Zr₃RhIrIn₃ [P6̄, No. 174] / r2SCAN meta-GGA / Tc assuming an effective Coulomb repulsion μ* of 0.10: 0.00 K / Tc assuming an effective Coulomb repulsion μ* of 0.16: 0.00 K
BiPtSe [P213] / PBEsol+SOC / Tc assuming an effective Coulomb repulsion μ* of 0.10: 1.5 K / Tc assuming an effective Coulomb repulsion μ* of 0.16: 0.51 K
SrPd₂SnSi [P4/nmm, No. 129] / PBEsol+SOC / Tc assuming an effective Coulomb repulsion μ* of 0.10: 2.2 K / Tc assuming an effective Coulomb repulsion μ* of 0.16: 0.92 K
ScAu₄ [I4/m, No. 87] / PBEsol+SOC / Tc assuming an effective Coulomb repulsion μ* of 0.10: 0.00 K / Tc assuming an effective Coulomb repulsion μ* of 0.16: 0.00 K
La₃PbC [Pm3̄m, No. 221] / PBEsol+SOC / Tc assuming an effective Coulomb repulsion μ* of 0.10: 5.1 K / Tc assuming an effective Coulomb repulsion μ* of 0.16: 2.8 K
CaSb₂ [P2₁/m, No. 11] / PBEsol+SOC / Tc assuming an effective Coulomb repulsion μ* of 0.10: 0.69 K / Tc assuming an effective Coulomb repulsion μ* of 0.16: 0.15 K
TaW₃ [P4/mmm, No. 123] / PBEsol+SOC / Tc assuming an effective Coulomb repulsion μ* of 0.10: 0.00 K / Tc assuming an effective Coulomb repulsion μ* of 0.16: 0.00 K
SrGe₂ [P3̄m1, No. 164] / r2SCAN meta-GGA / Tc assuming an effective Coulomb repulsion μ* of 0.10: 0.00 K / Tc assuming an effective Coulomb repulsion μ* of 0.16: 0.00 K
NaZn13-type BaCu₁₃ / r2SCAN meta-GGA / Tc assuming an effective Coulomb repulsion μ* of 0.10: 0.00 K / Tc assuming an effective Coulomb repulsion μ* of 0.16: 0.00 K
PtZn₃ [I4/mmm, No. 139] / PBEsol+SOC / Tc assuming an effective Coulomb repulsion μ* of 0.10: 0.19 K / Tc assuming an effective Coulomb repulsion μ* of 0.16: 0.00 K
CaIrSi₃ [I4mm, No. 107] / PBEsol+SOC / Tc assuming an effective Coulomb repulsion μ* of 0.10: 3.6 K / Tc assuming an effective Coulomb repulsion μ* of 0.16: 1.3 K
La₂Rh₂Au [Cmmm, No. 65] / r2SCAN meta-GGA / Tc assuming an effective Coulomb repulsion μ* of 0.10: 2.2 K / Tc assuming an effective Coulomb repulsion μ* of 0.16: 1.1 K
bcc Nb / r2SCAN meta-GGA / Tc assuming an effective Coulomb repulsion μ* of 0.10: 19 K / Tc assuming an effective Coulomb repulsion μ* of 0.16: 14 K
antiperovskite Y₃SnC / PBEsol+SOC / Tc assuming an effective Coulomb repulsion μ* of 0.10: 0.00 K / Tc assuming an effective Coulomb repulsion μ* of 0.16: 0.00 K
δ-NiIn [Pm-3m] / r2SCAN meta-GGA / Tc assuming an effective Coulomb repulsion μ* of 0.10: 0.27 K / Tc assuming an effective Coulomb repulsion μ* of 0.16: 0.00 K
YPdCuSi₂ [I4̄m2, No. 119] / r2SCAN meta-GGA / Tc assuming an effective Coulomb repulsion μ* of 0.10: 0.00 K / Tc assuming an effective Coulomb repulsion μ* of 0.16: 0.00 K
orthorhombic SrNbO₃ / r2SCAN meta-GGA / Tc assuming an effective Coulomb repulsion μ* of 0.10: 0.00 K / Tc assuming an effective Coulomb repulsion μ* of 0.16: 0.00 K
Zr₄Zn₂O [C2/m, No. 12] / r2SCAN meta-GGA / Tc assuming an effective Coulomb repulsion μ* of 0.10: 8.0 K / Tc assuming an effective Coulomb repulsion μ* of 0.16: 4.8 K
LaIrSi [P2₁3, No. 198] / r2SCAN meta-GGA / Tc assuming an effective Coulomb repulsion μ* of 0.10: 0.12 K / Tc assuming an effective Coulomb repulsion μ* of 0.16: 0.00 K
Y₃MgN [Pm3̄m, No. 221] / r2SCAN meta-GGA / Tc assuming an effective Coulomb repulsion μ* of 0.10: 0.00 K / Tc assuming an effective Coulomb repulsion μ* of 0.16: 0.00 K
TiTe₄ [P4/mcc, No. 124] / PBEsol+SOC / Tc assuming an effective Coulomb repulsion μ* of 0.10: 0.00 K / Tc assuming an effective Coulomb repulsion μ* of 0.16: 0.00 K
Ta₅As₄ [I4/m, No. 87] / r2SCAN meta-GGA / Tc assuming an effective Coulomb repulsion μ* of 0.10: 0.12 K / Tc assuming an effective Coulomb repulsion μ* of 0.16: 0.00 K
CaRh₂Ge₂ [I4/mmm, No. 139] / r2SCAN meta-GGA / Tc assuming an effective Coulomb repulsion μ* of 0.10: 0.00 K / Tc assuming an effective Coulomb repulsion μ* of 0.16: 0.00 K
MgPt₅As [P4/mmm, No. 123] / r2SCAN meta-GGA / Tc assuming an effective Coulomb repulsion μ* of 0.10: 0.00 K / Tc assuming an effective Coulomb repulsion μ* of 0.16: 0.00 K